First-principles data

formula	symmetry	system	functional	remark	surface energy [J m-2]
(1 0 0)-oriented tetragonal Ti$_{4}$CrGa$_{3}$ surface	No. 139	film 10.7 angstroms in thickness	HSE06 hybrid DFT	doubtful: it includes the strain energy of another functional's geometry	1.97
(0 0 1)-oriented tetragonal Ta$_{2}$AlO$_{6}$ surface	No. 136	film 13.4 angstroms in thickness	vdW-DF2	doubtful: it includes the strain energy of another functional's geometry	1.78
HfNb2CN2	I4mm	(110) surface, 4.4 Å film	rev-vdW-DF2	doubtful: it includes the strain energy of another functional's geometry	1.83
TlInSe	C2/m	(100) surface, 21.6 Å film	r2SCAN meta-GGA	-	0.21